First-principles data

formula & case & method & remark & C 1s core-level binding energy (CLBE, from the surface's pre-adsorption vacuum level, aligned to one measured peak) [eV] \\
\hline
(101) surface of α-cristobalite SiO₂ with OCH₃ at a coverage of 4.9 nm⁻² & C atom (in C6H6N; bonded to H and 2 C; one of 5 alike) of reacted aniline (split into C7H9N (with CH3 from the slab, with no bond to the surface) and H (on O)), coverage 0.61 per nm² & HSE06 ΔSCF on r2SCAN+rVV10 geometries & its lab check passed, but had no case like this; other products may be lower & 289.14 \\